First-principles data

* lanthanum zinc pentaborate (LaZnB$_5$O$_{10}$) (P2$_1$/c), (10$\bar{1}$) surface, terminated by O over B (out of BO$_2$), 2 O (out of BO$_2$) and O: r2SCAN outer atoms move out from slab middle (O) -0.20 Å
* Cu$_2$Ba$_2$Si (R$\bar{3}$m): r2SCAN+rVV10 volume 28 Å³ per atom